{"formula": "a polycrystalline CsCl-type RhAl interconnect line with a 0.5 nm nonconducting liner", "case": "trench twice as deep as wide, 295 K, diffuse walls, grains as long as the conductor is wide", "xc": "PBEsol + a Boltzmann-Landauer line model", "remark": "not checked against measurements; some of the line model's inputs missed their lab checks; the grain boundaries' resistance may not be converged", "line resistance (8 nm trench width) [Ω/μm]": 7330, "line resistance (10 nm trench width) [Ω/μm]": 3600, "line resistance (15 nm trench width) [Ω/μm]": 1030, "line resistance (20 nm trench width) [Ω/μm]": 435, "line resistance (50 nm trench width) [Ω/μm]": 31.6}